First-principles data

| formula | symmetry | case | method | result |
|---|---|---|---|---|
| Hg3ZnSe4 | I-42m | Al substituting for Hg (site 2 of 2), 1 in 12 | r²SCAN | computed E_gap (HOMO-LUMO) 0.000 eV |
| ScHf2NbO8 | I-4, no. 82 | neutral hafnium vacancy (4-fold site), 24-atom cell | HSE | computed E_gap (HOMO-LUMO) 2.141 eV; net magnetic moment of the simulation cell (spin only) 4 μB; maximum local spin moment 0.828 μB |